DFT results

Task: estimate the HSE06 hybrid DFT result for alpha-SnWO4.
Answer: formation energy -1.8 eV/atom
As measured, SnWO4 (phase not stated) has a formation enthalpy of -1163 kJ/mol (298 K).

Q: What does r2SCAN meta-GGA give for Cu5 Sn1 (F-43m, #216)?
A: The formation energy is 0.1 eV/atom.